Computed values

Q: What does linear response in r²SCAN give for In₃Pt₄Sr₂ in Cmce?
A: The electron-phonon coupling λ is 0.43.

Q: What does hybrid DFT (HSE06) give for ordered Ta₀.₅Nb₀.₅WS₄ in Pmm2?
A: The formation energy is -1.02 eV per atom.

Task: estimate the hybrid DFT (HSE06) result for Cr₂AgYO₈ in I-4.
Answer: calculated least direct gap 2.67 eV

Task: estimate the DFT (r2SCAN) result for Ge₃Te₄ in R3m.
Answer: density 5.52 g/cm³, energy above competing phases 80 meV/atom, cohesive energy 2.94 eV/atom and states at Fermi level 0.36 per eV per atom

Q: What does DFT (r2SCAN) give for Ga₂Ir₂Ba in P4/nmm?
A: The magnetic moment is 0.00 μB per atom.

Q: What does rev-vdW-DF2 give for InSbTe₃ in R3m?
A: The formation energy is -0.18 eV per atom.

Q: What does DFT (r2SCAN) give for Ag₃Pd₂Sr in P6/mmm?
A: The magnetic moment is 0.00 μB per atom.

Q: What does r²SCAN+rVV10 give for an In₃AsTe₆(001) slab in P-1?
A: The surface energy is 0.15 J/m².